Computed values

Crystal; Space group; Functional; Remark; Excess enthalpy over a mechanical mixture of R3̄m NbS₂ and R3̄m WS₂ [meV atom⁻¹]
NbWS4; P2/m; rVV10; doubtful: the cell and its end members may not have kept one structure; 2.859